DFT results

A (110)-oriented surface of cubic HfCu2In in Fm-3m (6.7 Å film) was studied in r2SCAN, where its calculated bandgap energy equals 0.00 eV.
A (110)-oriented surface of orthorhombic Fe5Pt2PdNi2 in Pmmm (8.5 Å film) was studied in PBEsol, where its specific surface energy equals 2.15 J/m².
Neutral Va_{Ga} (site 6 of 6) in triclinic Ga6P2AsSb3 in P1 (24-atom cell, from the pure elements) was studied in WC (remark: doubtful: it includes the strain energy of another functional's geometry), where its defect formation enthalpy ΔHf equals 1.99 eV.
Within r2SCAN, a (10-10)-oriented surface of hexagonal Mg3PtGa3Ge2 in P-62m (5.8 Å film) is found to have a work function Φ of 4.21 eV.
rhombohedral ZnAlPS in R3m was studied in HISS, where its calculated bandgap energy equals 3.37 eV.
Within HSE06, Rh_{V} in A15 V3Au in Pm-3n (1 in 24) is found to have an energy of substitution of -0.59 eV.
Cd_{Ga} in tetragonal AuCu2GaTe4 in I-42m (1 in 4) was studied in TM (remark: doubtful: it includes the strain energy of another functional's geometry), where its energy of substitution equals 0.62 eV.
triclinic HPb2PF10 in P-1 was studied in r2SCAN+rVV10, where its calculated largest gap near EF equals 6.054 eV and its calculated HOMO-LUMO energy gap ΔEHL equals 6.054 eV.
Within optB88-vdW, neutral Cl_{i} in tetragonal FeWO4Cl in P4/nmm (28-atom cell, from the pure elements) (remark: not the ground state; doubtful: it includes the strain energy of another functional's geometry) is found to have a defect formation enthalpy ΔHf of 1.42 eV.
orthorhombic Cu6Zn5Al in Cmmm was studied in r2SCAN, where its cell volume per atom equals 12.5 Å3/atom.
Within SG4, Re_{Mo} (next to 8 Mo and 4 Ni) in tetragonal Mo6PtNi in P4/mmm (1 in 24) (remark: doubtful: it includes the strain energy of another functional's geometry) is found to have an energy of substitution of -0.40 eV.
Within HSE06, monoclinic Ca3Pd2As4 in C2/m (remark: doubtful) is found to have a density of states within about 0.4 eV of the Fermi energy of 0.266 states/eV per atom.